DFT results

| crystal | case | theory | remark | ¹⁷O quadrupole coupling constant (C_Q) [MHz] |
|---|---|---|---|---|
| InGaZnO4 in a low-density amorphous state at 4.75 g/cm³ | O atom (bonded to 1 In, 1 Ga and 1 Zn; 3.92 Å from the defect) (the higher in coupling of 2 such) at interstitial H (charge +1; as a hydroxyl; nearest metals Zn at 2.5 Å, Ga at 2.6 Å, Zn at 2.6 Å, In at 2.6 Å and In at 2.8 Å) | LAK on r²SCAN geometries | such values missed their lab check; a learned potential made the glass | 3.81 |